DFT results

With r2SCAN, we obtain for a sheet of MoTe2 an E$_{vac}$ − E$_{CBM}$ of 3.9 eV. Calculations on a nanosheet of ordered Hf$_{0.5}$Zr$_{0.5}$S$_{0.75}$Se$_{1.25}$ with PBE yield an E$_{vac}$ − E$_{CBM}$ of 5.1 eV. With PBEsol+D3(BJ), we obtain for a sheet of BN an E$_{vac}$ − E$_{CBM}$ of 1.5 eV. With rSCAN, we obtain for a sheet of InSe (+4.8% biaxial strain in its plane) an E$_{vac}$ − E$_{CBM}$ of 5.1 eV. Calculations on a nanosheet of SnPtSe$_{4}$ with PBE yield an E$_{vac}$ − E$_{CBM}$ of 4.6 eV. With PW91, we obtain for a nanosheet of AuHO$_{2}$ (remark: doubtful) an E$_{vac}$ − E$_{CBM}$ of 5.4 eV. With HSE06@PBE, we obtain for a nanosheet of BiSbTe$_{3}$ (-3% biaxial strain in its plane) an E$_{vac}$ − E$_{CBM}$ of 3.6 eV. Calculations on a nanosheet of SnPt$_{2}$S$_{2}$Te$_{3}$Se (-2.4% uniaxial strain along a shortest lattice vector) with PBE0@PBE (remark: doubtful) yield an E$_{vac}$ − E$_{CBM}$ of 3.8 eV.